RPBE//rev-vdW-DF2 gives TiI₃(a) → TiI₂(a) + I(a) on TiN(100)-N/Ti (remark: this method puts whole depositions too far uphill) a ΔE_rxn (species adsorbed separately) of 0.29 eV.